First-principles data

zero-bias junction of FE Hf0.5Zr0.5O2(001) (Pca2_1) with O-terminated IrO2(100) on both sides, 8 cation planes thick, ordered alloy, rutile IrO2 strained to fit the film, abrupt single-domain model, polarization counted from cubic fluorite, with 1 O added for each outermost cation at its top interface, polarized away from the top interface
functional: LDA on r2SCAN+rVV10 geometries
remark: the same calculation in HSE06 missed its lab check; the film became distorted at an interface
electron Schottky barrier height with polarization pointing away from the interface: 3.31 eV
Φn (P pointing toward the interface): 1.42 eV
depth of the valence-band maximum below the electrode Fermi level (P away from the interface): 0.69 eV
φBp at the interface where P points from the film into the electrode: 2.59 eV

In-Ga-Zn oxide (amorphous, 3:1:2 metal atomic ratio), O atom (bonded to 1 In and 2 Ga; 3.16 Å from the defect) at an O vacancy holding two H (charge 0; as two H on metals; the missing O was bonded to 1 In and 2 Zn; nearest metals Zn at 2.0 Å, In at 2.0 Å, Zn at 2.3 Å, In at 3.2 Å and Ga at 3.5 Å)
functional: HSE06 on r2SCAN geometries
remark: such values missed their lab check; a learned potential made the glass
¹⁷O quadrupolar coupling constant C_Q: 5.40 MHz

silver cluster containing 3 atoms, supported on rhodium(111), lowest-energy structure found, unreacted with the surface
functional: r2SCAN+rVV10
remark: this method missed its lab check; the slab's magnetism may be an artefact
average adatom–adatom binding energy per atom of the cluster, isolated-adatom reference (positive = attractive): 0.18 eV
detachment energy of one atom to an isolated adatom: 0.36 eV
excess energy per atom relative to the bulk metal: 0.13 eV
per-atom atomization energy of the supported cluster, to free atoms and the bare surface: 3.04 eV

(Mg, Ta) co-doped monoclinic HfO2 (P21/c) with 3.12% Mg and 6.25% Ta on the cation sites, cell and ions relaxed to zero stress, single Hf29Ta2MgO64 SQS cell
functional: r2SCAN+rVV10
mean static dielectric constant at fixed strain: 17.8
lowest principal static dielectric constant at constant strain: 14.5
middle eigenvalue of the static dielectric tensor at fixed strain: 18.6
highest principal static relative permittivity at constant strain: 20.3

one oxygen atom introduced into the amorphous WSi2 structure, one model cell, saddle point controlling the easiest unbounded migration path, neighbouring Si (1.71, 1.97 Å) and W (2.24 Å), no ZPE
functional: RPBE on rescaled r2SCAN geometries
remark: not checked against measurements; the glass itself settled at a site, which makes this unsure; the glass itself settled at a saddle, which makes this unsure; for H in metallic glasses such barriers are mostly above the measured ones; a learned potential made the glass
diffusion activation energy: 2.03 eV

W on Hf's site near the interface of monoclinic HfO2(001) on amorphous SiO2, 1.1 Å into monoclinic HfO2 from interface 2, site bonded to 7 O
functional: TASK
remark: one site in one model; the same calculation in HSE06 missed its lab check
ε(+2/+1) − E_VBM (monoclinic HfO2): 3.26 eV
ε(+1/0) − E_VBM (monoclinic HfO2): 3.30 eV
ε(0/-1) − E_VBM (monoclinic HfO2): 4.25 eV

BN [P63mc], wurtzite structure, in shear on (0001) along [1-100], other stresses relaxed
functional: DFT-r2SCAN
min. phonon freq. (17.5% shear strain, small-supercell q-points, excl. Γ acoustic modes, imaginary if < 0): 8.12 THz
min. phonon freq. (24.5% shear strain, small-supercell q-points, excl. Γ acoustic modes, imaginary if < 0): 6.12 THz

Si3H8* + I* → SiH3SiH2SiH2* + HI* on the Si-terminated (10-11) surface of hexagonal MoSi2
functional: r2SCAN+rVV10//rev-vdW-DF2
remark: not checked against measurements; the surface itself rearranges; a bond is so stretched that an adsorbate may be little more than its pieces
reaction energy with each species adsorbed separately: 0.44 eV

silicon, defect pair of interstitial O and interstitial F, total spin moment of 1 μB in the 0 charge state and 0 μB in the -1 charge state, with a metastable structure in the -1 charge state
functional: DFT-HSE06
remark: one charge is never the lowest (negative U); one charge would lose its carrier to a band
configuration-coordinate difference ΔQ between the q = 0 and q = -1 equilibrium geometries: 1.61 amu^½ Å
ΔR_max between charge states 0 and -1: 0.28 Å

CH on Al/Co-terminated CoAl(110) with 7.7 preadsorbed Al(CH3) per nm², A = 0.91 nm²
functional: optB88-vdW//rev-vdW-DF2
remark: the same calculation in rev-vdW-DF2 missed its lab check on clean surfaces
E_f (vs. CH4(g), H2(g)): 1.67 eV
weakening of adsorption relative to the clean surface (positive if weaker): 0.74 eV

Na-for-Zn substitution at the (21-30) 180° domain wall of wurtzite-structure ZnO, an IDB* broken by a kink at every 2.5 cells, which steps forward by shifting these kinks along, carrying one defect of charge -1 on every 89 Å² of wall
functional: r2SCAN+rVV10
remark: not checked against measurements; uncorrected for its images' field, which can attract the wall
activation energy of the single wall step that crosses the defect, taken in the easier direction: 0.389 eV
ΔE‡ of the domain-wall step through the defect, harder direction: 0.392 eV
highest overall energy barrier for domain-wall motion past the defect in the easier direction: 0.611 eV
maximum cumulative energy rise as the domain wall passes the defect, harder direction: 0.657 eV

amorphous In-Zn mixed oxide with a molar In-to-Zn ratio of 5:1, O atom (bonded to 3 In; 3.28 Å from the defect) at an O vacancy (charge 0; the missing O was bonded to 4 In; nearest metals In at 1.9 Å, In at 1.9 Å, In at 2.3 Å, In at 2.4 Å and In at 3.8 Å)
functional: DFT-r2SCAN
remark: such values missed their lab check; a learned potential made the glass; it may ionize in a larger cell
¹⁷O quadrupolar coupling constant C_Q: 4.16 MHz
quadrupole asymmetry parameter η: 0.30

α-cristobalite SiO2(101) with 4.9 single silanols per nm², etch step (*O)3SiF + HCl(g) + NH3(g) → (*O)2SiClF + *OH + NH3(g) (HCl breaking the Si-O back bond, with NH3 as the proton's relay), 1.63 nm² cell
functional: HSE06-D3(BJ)//r2SCAN+rVV10
remark: not checked against measurements; a better way to the gas may need less; the product is barely a minimum
energy required to desorb the volatile reaction product: 0.55 eV

V_As near the Al2O3/As-terminated GaAs(001) interface, 3.6 Å into the GaAs from interface 1, the upper As-terminated (001) face of GaAs against Al2O3, at a site bonded to 4 Ga
functional: DFT-HSE06
remark: one site in one model; the defect moves or rebonds away from this site
net spin magnetic moment in charge state -3: 0.00 μ_B
shortest distance between Ga atoms on opposite sides of the vacancy, charge state -3: 2.46 Å

rutile stannic oxide [P42/mnm], vanadium at the Sn position, charge 0, spin 1/2, about D2h symmetry, nucleus: Sn with 6 O at 2.05 to 2.10 Å, 3.69 Å from the atom with the most spin, mean of 4 alike
functional: r2SCAN on HSE06 geometries
remark: the isotropic part lacks core polarization
a_iso(¹¹⁹Sn): -23.8 MHz
axial component b of the tin-119 hyperfine tensor (A∥ = A_iso + 2b): -0.56 MHz

adsorbed SiCl4 on a CoSi(100) surface terminated by cobalt and silicon and already carrying 2.6 acetylacetonate ligands per square nanometer, 1.56 nm² cell, acac: acetylacetonate
functional: rev-vdW-DF2
net atoms-in-molecules (AIM) charge of the adsorbate: 0.00 e
work-function difference between the surface with and without the adsorbate: 0.12 eV
highest harmonic vibrational frequency of the adsorbate: 601 1/cm

baddeleyite (zirconium dioxide), defect pair of N at the O position and Cl at the O position, charge +1, spin 1/2, on the O site with 3 Zr at a mean 2.09 Å and the O site with 3 Zr at a mean 2.09 Å, about C1 symmetry, nucleus: O with 3 Zr at 2.10 to 2.13 Å, 2.72 Å from the atom with the most spin
functional: r2SCAN on HSE06 geometries
remark: this charge is never the stable one
¹⁷O quadrupole coupling constant: 1.44 MHz
net unpaired spin inside the atomic Voronoi polyhedron: 0.043 electrons

c-boron arsenide, defect pair of interstitial H and C at the As position, charge state -1, C_3v symmetry
functional: RPBE at r2SCAN's lattice
remark: further local modes may be missing
H–B bond length at the defect (64-site supercell, single k-point): 1.232 Å
average distance between the defect C and its 3 neighbouring B atoms in a supercell of 64 lattice sites sampled at a single k-point: 1.639 Å

the gas-phase dissociative ionization e⁻ + TeH(NEt2) → TeH⁺ + NEt2 + 2 e⁻
functional: r2SCAN-D4//ωB97X-D3(BJ)
remark: not checked against measurements
0 K thermochemical threshold energy: 10.46 eV

zinc telluride, Bi at the Te position
functional: DFT-HSE06
remark: spin-orbit coupling matters here, and is left out; not checked against measurements
donor level (+/0) above Ev: 0.14 eV
donor level (+/0) below Ec: 2.19 eV
acceptor level (0/-) above Ev: 0.56 eV
acceptor level (0/-) below Ec: 1.76 eV

a-HfO2-coated a-In2O3, Hf atom (bonded to 6 O at 2.11 to 2.23 Å and 1 F at 2.11 Å; bonded to the added F; 5.2 Å into the amorphous HfO2 from the interface) at an O vacancy with added F (charge +1; 5.5 Å into the amorphous HfO2 from the interface) in a stack
functional: DFT-HSE06
remark: one small model of the interface
IAO-derived net atomic charge q(Hf) in the ground state: 1.62 e

bcc W Σ5 (210)[001] symmetrical tilt grain boundary with Ti impurity, W substitutional site, 1.6 Å off the boundary plane, 1 solute/0.90 nm²
functional: DFT-r2SCAN
remark: this method missed its lab check
energy change on moving the solute from a substitutional site in bulk W to the segregation site: -0.09 eV

BBr2OH + H2O → BBr(OH)2 + HBr protolysis transition state in the gas phase, via the spin-singlet route
functional: ωB97X-D3(BJ)
interatomic distance R(H-Br) of the incipient bond: 1.80 Å
Mayer bond order of the forming H-Br bond: 0.44

InGaZnO4 (amorphous), O atom (neighbours Ga at 1.86 Å (which has 3 O), Ga at 1.88 Å (5 O), Zn at 1.92 Å (5 O); 2.76 Å from the defect) at an O vacancy holding one H (charge -1; as H on metal; the missing O was bonded to 1 In, 2 Ga and 1 Zn; nearest metals Ga at 1.5 Å, Zn at 1.7 Å, In at 2.4 Å, Ga at 2.5 Å and Ga at 2.9 Å)
functional: DFT-r2SCAN
remark: such values missed their lab check; a learned potential made the glass; it may ionize in a larger cell; metals trap two of the electrons, and in HSE06 such forms are almost never as stable as charge +1
¹⁷O quadrupolar coupling constant C_Q: 4.88 MHz
quadrupole asymmetry parameter η: 0.73

otherwise adsorbate-free AlAs(110) surface, reaction H2(g) + CH3* → H* + CH4(g) (exchange with a surface group; the molecule's H atom bonds to the surface group's C atom, and the rest of the molecule stays on the surface) at a surface Al atom, co-adsorbed H on an adjacent As, slab supercell with 1.36 nm² surface area per side
functional: transition-state theory on r2SCAN+rVV10
remark: not checked against measurements
log10 of the reaction rate per free site in s⁻¹ from the gas at 1 Torr and 400 °C: -4.4
log10 of the reaction rate per free site in s⁻¹ from the gas at 1 Torr and 550 °C: -3.0
log10 of the reaction rate per free site in s⁻¹ from the gas at 1 Torr and 700 °C: -2.0

surface reaction HfCl(ads) → Hf(ads) + Cl(ads) on Hf/N-terminated HfN(100)
functional: r2SCAN+rVV10//rev-vdW-DF2
remark: the same calculation in rev-vdW-DF2 missed its lab check
activation barrier relative to the adsorbed reactant: 0.81 eV

unmodified anatase TiO2(101), reaction Ti* + 2 BBr3(g) → [2 B in Ti's place, with 2 Br adsorbed]* + TiBr4(g) at a top Ti atom (originally bonded to 5 O), cell area 1.55 nm²
functional: r2SCAN+rVV10
remark: not checked against measurements
energy change of the conversion reaction: -3.23 eV

In-Ga-Zn oxide (amorphous, 10:1:1 metal atomic ratio), O atom (bonded to 3 In and 1 Ga; 2.98 Å from the defect) at an O vacancy (charge +2; the missing O was bonded to 4 In; nearest metals In at 2.2 Å, In at 2.4 Å, In at 2.7 Å, In at 2.8 Å and In at 3.5 Å)
functional: DFT-r2SCAN
remark: such values missed their lab check; a learned potential made the glass
¹⁷O quadrupolar coupling constant C_Q: -2.68 MHz
quadrupole asymmetry parameter η: 0.57

amorphous Ga-Zn mixed oxide with a molar Ga-to-Zn ratio of 5:1, Ga atom (neighbours O at 1.79, 1.84, 1.84 and 1.89 Å; nearest metal Ga at 2.83 Å), defect-free, melt-quenched sample 8
functional: DFT-r2SCAN
remark: not checked against measurements; a learned potential made the glass
initial-state Ga 1s binding energy relative to the average for gallium in the defect-free film: -0.40 eV

In-Ga-Zn oxide (amorphous, 1:3:2 metal atomic ratio), Ga atom (bonded to 4 O; 2.89 Å from the defect) at an O vacancy (charge 0; the missing O was bonded to 2 In and 1 Ga; nearest metals In at 1.3 Å, In at 1.8 Å, Ga at 2.9 Å, Zn at 3.3 Å and Zn at 3.5 Å)
functional: LAK on r2SCAN geometries
remark: such values missed their lab check; a learned potential made the glass
C_Q (e²qQ/h) of ⁷¹Ga: 26.2 MHz

In-Ga-Zn oxide (amorphous, 3:1:1 metal atomic ratio), Zn atom (bonded to 4 O; to 3 O without the defect; 3.40 Å from the defect) at an O vacancy holding one H (charge +1; as H on metal; the missing O was bonded to 2 In and 2 Zn; nearest metals Zn at 1.5 Å, In at 2.2 Å, In at 2.3 Å, Zn at 2.3 Å and Zn at 3.4 Å)
functional: DFT-r2SCAN
remark: not checked against measurements; a learned potential made the glass; without the cell's charged background, about 0.2 eV higher per unit of positive charge; with the core hole its sign may differ
initial-state Zn 1s binding energy relative to the average for zinc in the defect-free film: 0.04 eV
initial-state Zn 1s core-level shift (CLS) from the same atom's binding energy in the pristine structure: -0.78 eV

nickel disilicide [Fm-3m], Ge at the Ni position
functional: optB86b-vdW on r2SCAN geometries
remark: not checked against measurements
defect formation energy of dissolved Ge, chemical potentials fixed by bulk Ge and bulk Ni: 3.69 eV